| compound | case | functional | remark | reaction threshold energy from thermochemistry at 0 K [eV] |
|---|---|---|---|---|
| appearance of S⁺ from gaseous IrS₂ under electron impact (co-products: IrS + 2 e⁻) | - | B2GP-PLYP-D3(BJ)//ωB97X-D3(BJ) | not checked against measurements | 14.42 |
| gas-phase dissociative ionization e⁻ + GeCl3(NEt2) → GeCl3 + NEt2⁺ (rearranged) + 2 e⁻ | - | r2SCAN-D4//ωB97X-D3(BJ) | not checked against measurements | 7.97 |
| dissociative electron attachment to gas-phase BF yielding F⁻ and B | - | ωB97M-V//ωB97X-D3(BJ) | not checked against measurements | 4.55 |
| the gas-phase dissociative ionization e⁻ + (CH2SiH3)2 → SiH3CH2CH2 + SiH3⁺ + 2 e⁻ | parent molecule: 1,4-disilabutane | r2SCAN-D4//ωB97X-D3(BJ) | not checked against measurements | 11.50 |
| the gas-phase dissociative electron attachment e⁻ + PO → P⁻ + O | - | PBE0-D3(BJ)//ωB97X-D3(BJ) | not checked against measurements | 5.18 |
| the gas-phase dissociative ionization e⁻ + SeH(SMe) → SeH⁺ + SMe + 2 e⁻ | - | r2SCAN-D4//ωB97X-D3(BJ) | not checked against measurements | 12.13 |
| electron-induced heterolytic cleavage BiF₃ → BiF₂⁺ + F⁻ in the gas phase | - | B2GP-PLYP-D3(BJ)//ωB97X-D3(BJ) | not checked against measurements | 9.71 |
| GeHF₂⁻ + F dissociation channel of electron attachment to an isolated GeHF₃ molecule | - | ωB97M-V//ωB97X-D3(BJ) | not checked against measurements | 2.74 |
| the gas-phase ion-pair formation e⁻ + Ir(MeCp)(cod) → Ir(cod)⁺ + MeCp⁻ + e⁻ | cod: 1,5-cyclooctadiene | B2GP-PLYP-D3(BJ)//ωB97X-D3(BJ) | not checked against measurements | 9.36 |
| Cl-atom loss on electron ionization of gaseous CFCl₂Br (products: CFClBr⁺ + Cl + 2 e⁻) | - | B2GP-PLYP-D3(BJ)//ωB97X-D3(BJ) | this method's mean absolute error is over its lab check's limit | 11.15 |
| CF₃CH₂⁻ + F dissociation channel of electron attachment to an isolated CH₂FCF₃ molecule | parent molecule: 1,1,1,2-tetrafluoroethane | CCSD(T)//ωB97X-D3(BJ) | not checked against measurements | 3.27 |
| Cl-atom loss on electron ionization of gaseous MnCl(CO)₂ (products: Mn(CO)₂⁺ + Cl + 2 e⁻) | - | CCSD(T)//ωB97X-D3(BJ) | not checked against measurements | 10.80 |
| gas-phase dissociative electron attachment e⁻ + InMe2(nPr) → InMe(nPr) + CH3⁻ | - | B2GP-PLYP-D3(BJ)//ωB97X-D3(BJ) | not checked against measurements | 2.67 |
| the gas-phase dissociative ionization e⁻ + InH(OMe)2 → InH(OMe) + OCH3⁺ (rearranged) + 2 e⁻ | - | r2SCAN-D4//ωB97X-D3(BJ) | not checked against measurements | 10.29 |
| gas-phase reaction of a free electron with CF₃OCF=CF₂ to produce the negative ion CF₃OCFCF⁻ and one F atom | parent molecule: perfluoro(methyl vinyl ether) | ωB97M-V//ωB97X-D3(BJ) | not checked against measurements | 2.79 |
| Hf(OH)₂⁻ + O dissociation channel of electron attachment to an isolated HfO(OH)₂ molecule | - | CCSD(T)//ωB97X-D3(BJ) | not checked against measurements | 6.64 |
| the gas-phase dissociative ionization e⁻ + Mg(CF3)2 → Mg(CF3) + CF3⁺ + 2 e⁻ | - | PBE0-D3(BJ)//ωB97X-D3(BJ) | not checked against measurements | 11.61 |
| AsH₂⁻ + Br dissociation channel of electron attachment to an isolated AsH₂Br molecule | - | PBE0-D3(BJ)//ωB97X-D3(BJ) | not checked against measurements | 1.48 |
| the gas-phase ion-pair formation e⁻ + TiOBr → TiO⁺ + Br⁻ + e⁻ | - | PBE0-D3(BJ)//ωB97X-D3(BJ) | not checked against measurements | 7.63 |
| gas-phase ion-pair formation e⁻ + nPrNH2 → CH3CH2CHNH2⁺ + H⁻ + e⁻ | parent molecule: propylamine | B2GP-PLYP-D3(BJ)//ωB97X-D3(BJ) | not checked against measurements | 8.79 |
| electron-induced heterolytic cleavage HOCO → C(OH)⁺ + O⁻ in the gas phase | parent molecule: hydroxyformyl radical | B2GP-PLYP-D3(BJ)//ωB97X-D3(BJ) | not checked against measurements | 13.21 |
| gas-phase ion-pair formation e⁻ + GaH3(py) → GaH2(py)⁺ + H⁻ + e⁻ | py: pyridine | ωB97M-V//ωB97X-D3(BJ) | not checked against measurements | 7.77 |
| gas-phase ion-pair formation e⁻ + Al(tBu) → Al⁺ + tBu⁻ + e⁻ | - | r2SCAN-D4//ωB97X-D3(BJ) | not checked against measurements | 8.53 |
| gas-phase dissociative electron attachment e⁻ + SnMe3(tBu) → SnMe3 + tBu⁻ | - | B2GP-PLYP-D3(BJ)//ωB97X-D3(BJ) | not checked against measurements | 2.75 |
| dissociative electron attachment to gas-phase MoI₅ yielding I⁻ and MoI₄ | - | CCSD(T)//ωB97X-D3(BJ) | not checked against measurements; some of this molecule's thresholds have a large triples correction | -2.30 |
| GeH₃⁻ + SnCl₃ fragmentation channel in DEA to gaseous Sn(GeH₃)Cl₃ | - | r2SCAN-D4//ωB97X-D3(BJ) | not checked against measurements | 0.89 |
| H-atom loss on electron ionization of gaseous IrH₂Cl (products: IrHCl⁺ + H + 2 e⁻) | - | ωB97M-V//ωB97X-D3(BJ) | not checked against measurements | 12.09 |
| dissociative electron attachment to gas-phase HfF₄(NH₃) yielding F⁻ and HfF₃(NH₃) | - | CCSD(T)//ωB97X-D3(BJ) | not checked against measurements | 3.75 |
| gas-phase ion-pair formation e⁻ + TaCl4(OiPr) → TaCl3(OiPr)⁺ + Cl⁻ + e⁻ | - | ωB97M-V//ωB97X-D3(BJ) | not checked against measurements | 6.60 |
| the gas-phase dissociative electron attachment e⁻ + OsF4 → OsF3 + F⁻ | - | r2SCAN-D4//ωB97X-D3(BJ) | not checked against measurements; a ground state's spin is unsure | 1.19 |
| electron-induced heterolytic cleavage SiClBr₃ → SiBr₃⁺ + Cl⁻ in the gas phase | - | ωB97M-V//ωB97X-D3(BJ) | not checked against measurements | 8.51 |
| the gas-phase dissociative electron attachment e⁻ + SiMe(NEt2) → SiMe⁻ + NEt2 | - | B2GP-PLYP-D3(BJ)//ωB97X-D3(BJ) | not checked against measurements | 3.24 |